With PET-MAD-S 1.6 (machine-learned potential), we obtain for trigonal ordered Al1.5Ga1.5N2As (space group P3m1, trigonal) an energy of formation of -0.62 eV per atom. Calculations on orthorhombic ordered Cd0.75Zn0.25S (space group Cmmm, orthorhombic) with AM05 yield an energy of formation of -0.60 eV per atom. With PBE0@PBE, we obtain for BaAg2SnS4 (space group I222) (+0.5% biaxial strain in the (001) plane) a theoretical smallest direct gap of 2.783 eV. Calculations on orthorhombic W2TeO9 (space group Cmmm, orthorhombic) (+3% shear strain between [100] and [001]) with PBE yield an energy relative to the unstrained cell of 2.574 meV/atom and a shear stress of 1.808 GPa. Calculations on orthorhombic Pb2AlNbO6 (space group Pmm2, orthorhombic) (+1.5% biaxial strain in the (001) plane) with LDA (remark: doubtful) yield an energy relative to the unstrained cell of 5.245 meV/atom. With r2SCAN, we obtain for monoclinic ScInGa2O6 (space group Cm, monoclinic) (remark: doubtful: it includes the strain energy of another functional's geometry) an energy of formation of -2.34 eV per atom. Calculations on V2MnCoAs2 (space group R3m) with MACE-MPA-0 (machine-learned potential) yield a shear modulus (Hill average) of 50.14 GPa, a Young's modulus (Hill average) of 137.4 GPa, an elastic constant C11 of 245.9 GPa, an elastic constant C12 of 150.2 GPa, an elastic constant C13 of 139.7 GPa and an elastic constant C33 of 236.1 GPa. With PBE, we obtain for orthorhombic diruthenium phosphide (space group Pnma, orthorhombic) (-1% biaxial strain in the (001) plane) a density of states within about 0.4 eV of the Fermi level of 0.863 states/eV per atom. With rSCAN, we obtain for Hf2ZrTi2N5 (space group I4/mmm) a density of states within about 0.2 eV of the Fermi level of 0.369 states/eV per atom. With LDA, we obtain for tetragonal magnesium titanium trioxide (space group P4mm, tetragonal) (at 2.5 GPa) a theoretical smallest direct gap of 3.053 eV. Measurements on MgTiO3 (R-3) at ambient pressure find a band gap of 3.7 eV (298 K). Calculations on rosiaite (lead metaantimonate) (+0.8% biaxial strain in the (10-10) plane) with rev-vdW-DF2 yield a theoretical smallest direct gap of 1.986 eV. Calculations on monoclinic Tl3AsSe2S (space group Cm, monoclinic) (+1.6% uniaxial strain along [001]) with PET-OMAD-S (machine-learned potential) yield an energy relative to the unstrained cell of 0.400 meV/atom and a uniaxial stress, positive in tension of 0.285 GPa.